Computed values

We ran DFT-HSE06 on MnS (space group No. 186) (remark: not the ground state) and found that its theoretical bandgap is 2.23 eV.
When NiAgPd2Sn2 (space group P3m1) is calculated with DFT-r2SCAN, the theoretical bandgap is 0.00 eV.
We ran DFT-HSE06 on KFeO6Cl (space group No. 149) (P = 5 GPa) and found that its theoretical bandgap is 3.08 eV.
We ran DFT-PBEsol on Sr3Zn (space group No. 123) and found that its theoretical bandgap is 0.00 eV.
We ran DFT-r2SCAN on Nb6GaSn (space group No. 200) (lattice parameters set to Nb6GaGe values) and found that its theoretical bandgap is 0.00 eV.
When GaIn5N3Sb3 (space group No. 25) is calculated with DFT-PBEsol, the theoretical bandgap is 0.00 eV.
We ran DFT-HSE06 on zircon-type GdVO4 ((100) in-plane biaxial strain of +0.75%) and found that its theoretical bandgap is 4.41 eV.
We ran DFT-HSE06 on Hg3Zn3Se4Te2 (space group No. 156) and found that its theoretical bandgap is 0.56 eV.